With PBEsol+SOC, we obtain for Gd₂NCl₃ (space group Pbcn) (remark: doubtful) a maximum local spin moment of 6.739 μ_B and a maximum absolute m_orb over all atomic sites of 0.022 μ_B. With DFT (PBEsol), we obtain for the MnKRbF₆(110) surface (space group F-43m) (slab thickness = 11.8 Å) a maximum local spin moment of 2.487 μ_B. With vdW-DF-cx, we obtain for H₂CuFe₂As₂O₁₀ (space group P-1) (remark: not the ground state) a maximum local spin moment of 4.009 μ_B. With DFT (PBEsol), we obtain for a neutral vacant iron site in AlGaFe₂ (space group Fm-3m) (supercell of 32 atoms) (remark: doubtful: the cell, or its vacuum, may be too small for this result) a maximum local spin moment of 1.891 μ_B.